rhombohedral Zn$_{2}$BeMgS$_{4}$ in No. 160, uniaxially strained by +2.4% along [1$\bar{1}$00], zero transverse strain; DFT (PBEsol); average nearest-neighbor distance ⟨d$_{NN}$⟩: 2.261 Å; distance from beryllium to the closest atom in its first coordination shell: 2.084 Å; d$_{max}$ from Be to its first coordination shell: 2.309 Å
MoSe2, sheet, +1.5% biaxial strain in its plane; DFT (PBE); average nearest-neighbor distance ⟨d$_{NN}$⟩: 2.556 Å; thickness d from the bottommost to the topmost atom: 3.713 Å; distance from selenium to the closest atom in its first coordination shell: 2.520 Å; d$_{max}$ from Se to its first coordination shell: 2.672 Å
Ge5Si7 in P3m1, +2% uniaxial strain along [1-100], other dimensions held; DFT (PBEsol); average nearest-neighbor distance ⟨d$_{NN}$⟩: 2.399 Å; distance from silicon to the closest atom in its first coordination shell: 2.375 Å; d$_{max}$ from Si to its first coordination shell: 2.425 Å
GeSb$_{2}$Se$_{4}$, two-dimensional structure, +1% in-plane uniaxial strain perpendicular to the shortest lattice vector; rev-vdW-DF2; average nearest-neighbor distance ⟨d$_{NN}$⟩: 2.784 Å; thickness d from the bottommost to the topmost atom: 10.49 Å; distance from selenium to the closest atom in its first coordination shell: 2.637 Å; d$_{max}$ from Se to its first coordination shell: 3.002 Å; in-plane strain perpendicular to the loading direction: -0.278 %
monoclinic Sn$_{2}$CuAg$_{5}$ in No. 6, uniaxially strained by -3.6% along [001], zero transverse strain; DFT (PBE); average nearest-neighbor distance ⟨d$_{NN}$⟩: 2.867 Å; distance from silver to the closest atom in its first coordination shell: 2.849 Å; d$_{max}$ from Ag to its first coordination shell: 3.062 Å
rutile chromium dioxide in No. 136, -2.4% equibiaxial strain in (110), other strain components zero; DFT (PBEsol); average nearest-neighbor distance ⟨d$_{NN}$⟩: 1.851 Å; distance from chromium to the closest atom in its first coordination shell: 1.834 Å; d$_{max}$ from Cr to its first coordination shell: 1.877 Å
Sn$_{2}$SeTe, two-dimensional structure; rev-vdW-DF2; average nearest-neighbor distance ⟨d$_{NN}$⟩: 2.864 Å; thickness d from the bottommost to the topmost atom: 9.204 Å; a-axis lattice constant: 4.374 Å; b lattice parameter: 4.501 Å; mean distance between the Sn site and its first-shell neighbors: 2.889 Å
tetragonal YAuO$_{2}$ in No. 99, lattice fixed to that of AuInO$_{2}$; rev-vdW-DF2; average nearest-neighbor distance ⟨d$_{NN}$⟩: 2.268 Å; ⟨d⟩ from the Y site to its 4 NNs: 2.230 Å
Sr2BiTaO6 in Amm2, +2% biaxial strain in the (010) plane, other dimensions held; DFT (PBEsol); average nearest-neighbor distance ⟨d$_{NN}$⟩: 2.083 Å; distance from bismuth to the closest atom in its first coordination shell: 2.197 Å; d$_{max}$ from Bi to its first coordination shell: 2.401 Å
rhombohedral sodium bismuth sulfide in No. 166, uniaxially strained by +3% along [11$\bar{2}$0], zero transverse strain; DFT (PBEsol); average nearest-neighbor distance ⟨d$_{NN}$⟩: 2.845 Å; distance from sulfur to the closest atom in its first coordination shell: 2.825 Å; d$_{max}$ from S to its first coordination shell: 2.968 Å
Au2ZnGeS4 in I-42m, on the lattice of Au2ZnSnS4; r2SCAN meta-GGA; average nearest-neighbor distance ⟨d$_{NN}$⟩: 2.375 Å; ⟨d⟩ from the Ge site to its 4 NNs: 2.295 Å
tetragonal Sn$_{4}$Se$_{3}$Te in No. 99, lattice fixed to that of Pb$_{4}$Se$_{3}$Te; rev-vdW-DF2; average nearest-neighbor distance ⟨d$_{NN}$⟩: 2.900 Å; ⟨d⟩ from the Sn site to its 6 NNs: 3.141 Å